DFT results

- NpOTe [No. 129]: DFT (r2SCAN) (remark: the magnetic order is undecided) magnetic moment 0.00 μ_B/atom
- cobalt telluride (CoTe₃) [No. 204]: r2SCAN+rVV10 magnetic moment 0.38 μ_B/atom
- Sc2BiSb [P4/mmm]: DFT (r2SCAN) magnetic moment 0.00 μ_B/atom
- TlIn₃O₈H₅F [No. 31]: HSE06+D3 magnetic moment 0.00 μ_B/atom
- Sc-Pd-Cu-Al compound Sc₆Pd₆CuAl₁₆ [No. 225]: DFT (r2SCAN) magnetic moment 0.00 μ_B/atom
- Ta₁₄CsSi₁₄N₃₅ [No. 143]: DFT (r2SCAN) magnetic moment 0.00 μ_B/atom
- cesium zirconium aluminum antimonide (CsZr₁₁Al₃Sb₂) [No. 123]: DFT (r2SCAN) magnetic moment 0.00 μ_B/atom
- calcium hafnium tantalum nitride (Ca₄Hf₃Ta₂N₁₀) [No. 12]: DFT (r2SCAN) magnetic moment 0.00 μ_B/atom
- orthorhombic PdSe2 [Pbca]: r2SCAN+rVV10 magnetic moment 0.00 μ_B/atom
- Mn₅GeB₂ [No. 140]: revTPSS magnetic moment 1.07 μ_B/atom
- Pd-Au-Sn compound Pd₅Au₄Sn [No. 83]: DFT (r2SCAN) magnetic moment 0.00 μ_B/atom
- MgCu₂GeSe₄ [No. 82]: r2SCAN+rVV10 magnetic moment 0.00 μ_B/atom